DFT results

vdW-DF2 predicts that HBr adsorbed on bare TaC(100) (coverage 0.78 per nm², reacted: split into Br (on Ta) and H (on Ta), 1 Br-H bond opened) has a shortest bond from adsorbate Br to surface Ta of 2.63 Å.